Computed values

A15 Mo$_3$Ge [Pm$\bar{3}$n] by r2SCAN meta-GGA → magnetization M 0.00 μ_B/atom
NiV$_2$O$_6$ [P$\bar{1}$] by r2SCAN+U (remark: the magnetic order is undecided) → magnetization M 0.22 μ_B/atom
TiMnPt2 [I4/mmm] by r2SCAN meta-GGA → magnetization M 0.00 μ_B/atom
Zr$_5$In$_3$Ga [P6$_3$/mcm] by r2SCAN meta-GGA → magnetization M 0.00 μ_B/atom